First-principles data

HgP$_{2}$PbSe$_{6}$ (space group Pc)
functional: r²SCAN
formation energy: -0.27 eV/atom

ScPt2Zn (space group Fm-3m)
functional: r²SCAN
spectral width of the hyperbolic region: 0.00 eV
C* (CIE L*C*h): 26
CIE 1976 lightness (L*): 79
CIE a*: 9
CIE 1976 colour parameter b*: 24
lowest plasma energy E$_{p}$ over electric-field directions: 7.16 eV

B$_{4}$NZr$_{3}$ (space group R-3m)
functional: PBEsol, quasi-harmonic to first order
PBEsol coefficient of linear thermal expansion (CLTE) at 300 K, averaged over the three axes: 5.4 10⁻⁶/K
mean linear CTE (300–1000 K, PBEsol): 6.9 10⁻⁶/K
thermodynamic Gruneisen parameter γ$_{th}$ from PBEsol at T = 300 K: 1.49
thermal pressure coefficient αK_T at 300 K (PBEsol): 4.00 MPa/K

C$_{2}$HfTa (space group P4/mmm)
functional: GGA-PBEsol
ρ$_{el}$-ph (T = 300 K, lowest-resistivity direction): 12.46 uOhm cm
maximum-to-minimum directional resistivity ratio: 1.29
square-wire resistivity ρ (w = 8 nm, T = 300 K): 17.6 uOhm cm

IIrTe (space group P2$_{1}$/m)
functional: r2SCAN+rVV10
crystallographic density D$_{x}$: 8.67 g cm⁻³
energy above the convex hull of competing phases: 51 meV atom⁻¹
cohesive energy: 4.06 eV/atom

Sc2MgRu (space group P4/mmm)
functional: GGA-PBEsol
ρ$_{el}$-ph (T = 300 K, lowest-resistivity direction): 9.72 uOhm cm
maximum-to-minimum directional resistivity ratio: 2.46
phonon-limited electrical resistivity at 77 K from the Ziman formula: 2.10 uOhm cm
relative temperature coefficient of the electron-phonon resistivity, d(ln ρ)/dT, at 300 K: 0.374 % per K
Drude transport lifetime τ$_{tr}$ at T = 300 K: 25.0 fs
plasma frequency (PBEsol): 3.49 eV

Cl$_{2}$H$_{8}$N$_{4}$Zn (space group C2/m)
functional: r2SCAN+D4
magnetization M: 0.00 Bohr magnetons per atom

BaCuPb (space group P6$_{3}$/mmc)
functional: r²SCAN
magnetization M: 0.00 Bohr magnetons per atom

BaP$_{2}$Pt$_{2}$ (space group I4/mmm)
functional: GGA-PBEsol
magnetization M: 0.00 Bohr magnetons per atom

Fe$_{2}$Se$_{3}$ (space group Cc)
functional: r²SCAN
average electron effective mass: 3.66 mₑ

SbZr$_{2}$ (space group I4/mmm)
functional: GGA-PBEsol
maximum-to-minimum directional resistivity ratio: 2.02
ρ$_{el}$-ph (T = 300 K, lowest-resistivity direction): 39.14 uOhm cm
square-wire resistivity ρ (w = 8 nm, T = 300 K): 55.7 uOhm cm

KSb2 (space group Fd-3m)
functional: r²SCAN
magnetization M: 0.00 Bohr magnetons per atom

C$_{2}$ILa$_{2}$ (space group P-1)
functional: r²SCAN
V/N: 24.3 Å3/atom

Al$_{3}$GeKZn (space group Cmcm), wavelength: 633, thickness: 10
functional: GGA-PBE
C* (CIE L*C*h): 6
fraction of incident solar radiation absorbed by a flat surface: 32 %
light transmittance τ$_{v}$ of a layer of thickness 10 nm under daylight illumination: 8 %
spectral width of the hyperbolic region: 0.13 eV
difference in reflectivity between polarization directions at a wavelength of 633 nm: 2 points

Ba2PbCl6 (space group Fmm2)
functional: r²SCAN
magnetization M: 0.00 Bohr magnetons per atom

Cu$_{4}$P$_{2}$Sr (space group R-3m), element: Cu
functional: r2SCAN, with a core hole
mean E$_{B}$(Cu 2p3/2) with the core hole included: 933.28 eV
range of Cu 2p3/2 core-level binding energies across sites: 0.18 eV

Bi$_{2}$KO$_{6}$V (space group P1), ISPIN = 1
functional: r²SCAN
crystallographic density D$_{x}$: 6.47 g cm⁻³
cohesive energy: 4.53 eV/atom

MgS$_{2}$ (space group Pa-3)
functional: r²SCAN
crystallographic density D$_{x}$: 2.58 g cm⁻³
energy above the convex hull of competing phases: 5 meV atom⁻¹
cohesive energy: 3.65 eV/atom

BaS$_{3}$Ta (space group P6$_{3}$/mmc)
functional: r2SCAN, for the best-conducting or the mean polarisation
lowest plasmon energy (best-conducting or mean polarization): 1.45 eV

BaO$_{6}$SbSrTa (space group R3)
functional: r2SCAN+rVV10
formation energy: -2.79 eV/atom

BaFe$_{2}$HoO$_{5}$ (space group P4/mmm)
functional: r²SCAN
remark: 4f moments left out
largest atomic magnetic moment: 3.54 Bohr magnetons
magnetisation μ$_{0M}$: 0.00 T
energy of the lowest non-ferromagnetic order relative to the ferromagnetic state: -183 meV per magnetic atom

SrGa3 (space group I41/amd)
functional: r2SCAN+rVV10
free-carrier plasma frequency along the direction where it is highest: 4.40 eV
range of the plasma energy ħω_p over all directions (highest minus lowest): 3.05 eV

KTa(BO3)2 (space group R-3)
functional: r²SCAN
calculated direct gap E$_{g}$^dir: 3.98 eV

AsIn$_{3}$SSe$_{2}$ (space group Pmn2$_{1}$)
functional: a calculation of effective masses (r2SCAN on HSE06+D3's structure, without spin-orbit coupling)
minimum eigenvalue of the hole effective-mass tensor: 0.30 mₑ
effective hole mass m$_{h}$* along the direction of largest mass: 2.29 mₑ
VB1–VB2 splitting at the VBM: 0.36 eV
minimum interband spacing to the next-higher band over near-edge electron states: 0.60 eV
minimum energy spacing between the highest and second-highest valence bands near the band edge: 0.07 eV